{"formula": "ZnSnO₃ (zinc tin trioxide)", "sg": "P2/c", "xc": "MACE-MPA-0+D3(BJ) (machine-learned potential)", "bulk modulus [GPa]": 131}
{"formula": "cubic perovskite NbBaO₃", "sg": "Pm3̄m", "xc": "PET-OMat-S (machine-learned potential)", "bulk modulus [GPa]": 160}
{"formula": "L12 Pt₃In", "xc": "revPBE", "bulk modulus [GPa]": 186}
{"formula": "wurtzite cadmium monoxide", "sg": "P6₃mc", "xc": "DFT-PBE", "bulk modulus [GPa]": 89, "experiment": "CdO (Fm-3m): bulk modulus = 140 GPa"}
{"formula": "PtMoSi", "sg": "F4̄3m", "xc": "DFT-PBE", "bulk modulus [GPa]": 189}
{"formula": "NiZn₂O₃", "sg": "P3̄m1", "case": "fixed Mn₂NiO₃ cell", "xc": "DFT-PBE", "bulk modulus [GPa]": 145}
{"formula": "ordered CdSe₀.₅Te₀.₅", "sg": "R3m", "xc": "DFT-PBE", "bulk modulus [GPa]": 39}
{"formula": "Pb₂TiBeSr", "sg": "P4/nmm", "xc": "PET-OMat-S (machine-learned potential)", "bulk modulus [GPa]": 50}